DFT results

compound; symmetry; functional; result; expt.
Nb2OF8; P2/c, #13; r2SCAN+rVV10 shifted to the HSE06 gap; "refractive index at 589 nm approximately along c* 1.63; n_b(589 nm) 1.67; n(589 nm) at 4° from the a axis 1.74"; -
C24H40N2Si2; P-1, #2; r2SCAN+rVV10 shifted to the HSE06 gap; "refractive index at 22° from [001] at a wavelength of 589 nm 1.57; n(589 nm) at 9° from the a axis 1.74; refractive index n at 43° from [010] (λ = 589 nm) 1.83"; -
beta-LiUO6As; P-1, #2; r2SCAN shifted to the HSE06 gap; "n(589 nm) at 45° from the a axis 1.77; refractive index n at 36° from [010] (λ = 589 nm) 1.79; refractive index at 46° from [001] at a wavelength of 589 nm 1.82"; -
NiRbIO6; P312, #149; r2SCAN shifted to the HSE06 gap; "ordinary index n_o at 589 nm (E ⊥ c) 2.26; RI at 589 nm (along c) 1.92"; -
alluaudite-type AgNi3H2P3O12; -; r2SCAN+U shifted to the HSE06 gap; "refractive index at 589 nm approximately along c* 1.75; n(589 nm) at 6° from the a axis 1.77; n_b(589 nm) 1.79"; -
RbBiMgTe3 (rubidium bismuth magnesium telluride); P21/m, #11; r2SCAN+rVV10 shifted to the HSE06 gap; "refractive index at 12° from [001] at a wavelength of 589 nm 3.09; n(589 nm) at 30° from the a axis 3.58; n_b(589 nm) 4.08"; -
LiTl2VCl6; C2/m; r2SCAN+U+rVV10 shifted to the HSE06 gap; "refractive index at 23° from [001] at a wavelength of 589 nm 1.98; n(589 nm) at 24° from the a axis 2.01; n_b(589 nm) 2.02"; -
BaLaAlTe4 (barium lanthanum aluminum telluride); P21/m, #11; r2SCAN+rVV10 shifted to the HSE06 gap; "refractive index at 38° from [001] at a wavelength of 589 nm 2.99; n(589 nm) at 20° from the a axis 3.07; n_b(589 nm) 3.13"; -
Fe3O4; Imma; r2SCAN+U shifted to the HSE06 gap; "a-axis refractive index at 589 nm 2.28; n_b(589 nm) 2.46; RI at 589 nm (along c) 2.28"; "Fe3O4 (inverse spinel, Fd-3m): refractive index = 2.42; Fe3O4 (magnetite, Fd-3m): refractive index = 2.42 (visible)"
TlGaBr4 (thallium gallium bromide); P21/c, #14; r2SCAN+rVV10 shifted to the HSE06 gap; "n_b(589 nm) 2.00; refractive index at 19° from [001] at a wavelength of 589 nm 2.01; n(589 nm) at 38° from the a axis 2.02"; -
Hf2FePtBi2; I-42d; r2SCAN shifted to the HSE06 gap; "ordinary index n_o at 589 nm (E ⊥ c) 6.09; RI at 589 nm (along c) 4.97"; -
Ga2ZnSe2S2; P1, #1; r2SCAN shifted to the HSE06 gap; "n(589 nm) at 23° from the a axis 2.58; refractive index n at 30° from [010] (λ = 589 nm) 2.60; refractive index at 40° from [001] at a wavelength of 589 nm 2.62"; -
C6H14ClGdN10O7; P-1, #2; r2SCAN+rVV10 shifted to the HSE06 gap; "refractive index at 35° from [001] at a wavelength of 589 nm 1.60; n(589 nm) at 34° from the a axis 1.68; refractive index n at 31° from [010] (λ = 589 nm) 1.76"; -
WAgSbO6; P-31c, #163; r2SCAN shifted to the HSE06 gap; "ordinary index n_o at 589 nm (E ⊥ c) 2.44; RI at 589 nm (along c) 2.24"; -
C2H5O3Re; P21/c, #14; r2SCAN+rVV10 shifted to the HSE06 gap; "n(589 nm) at 29° from the a axis 1.83; n_b(589 nm) 1.90; refractive index at 46° from [001] at a wavelength of 589 nm 1.93"; -
Ca2ScNbO6 (calcium scandium niobium oxide); P21/c, #14; r2SCAN shifted to the HSE06 gap; "refractive index at 59° from [001] at a wavelength of 589 nm 2.10; n(589 nm) at 24° from the a axis 2.12; n_b(589 nm) 2.12"; -
Na2Te4O9; P-1, #2; r2SCAN shifted to the HSE06 gap; "refractive index n at 49° from [010] (λ = 589 nm) 1.97; refractive index at 50° from [001] at a wavelength of 589 nm 2.05; n(589 nm) at 38° from the a axis 2.19"; -
Rb3Bi5Cu2S10 (rubidium bismuth copper sulfide); Pnnm, #58; r2SCAN shifted to the HSE06 gap + spin-orbit coupling; "a-axis refractive index at 589 nm 3.57; n_b(589 nm) 3.95; RI at 589 nm (along c) 3.67"; -
Fr4I3Cl; Cmmm; r2SCAN+rVV10 shifted to the HSE06 gap; "a-axis refractive index at 589 nm 1.74; n_b(589 nm) 1.74; RI at 589 nm (along c) 1.73"; -
K6AgF12 (potassium silver fluoride); R-3, #148; r2SCAN shifted to the HSE06 gap; "ordinary index n_o at 589 nm (E ⊥ c) 1.53; RI at 589 nm (along c) 1.55"; -
C34H28CoN4O10; P-1; r2SCAN+rVV10 shifted to the HSE06 gap; "n(589 nm) at 33° from the a axis 1.65; refractive index at 30° from [001] at a wavelength of 589 nm 1.82; refractive index n at 30° from [010] (λ = 589 nm) 2.21"; -
C17H18O3S; P-1, #2; r2SCAN+rVV10 shifted to the HSE06 gap; "n(589 nm) at 49° from the a axis 1.70; refractive index n at 22° from [010] (λ = 589 nm) 1.78; refractive index at 31° from [001] at a wavelength of 589 nm 1.92"; -
C5H5ClN2; P21/c, #14; r2SCAN+rVV10 shifted to the HSE06 gap; "n_b(589 nm) 1.67; refractive index at 4° from [001] at a wavelength of 589 nm 1.91; refractive index (589 nm, nearly ⊥ bc plane) 2.00"; -
CaMg14CoO16; Pmmm; r2SCAN+U shifted to the HSE06 gap; "a-axis refractive index at 589 nm 1.75; n_b(589 nm) 1.74; RI at 589 nm (along c) 1.73"; -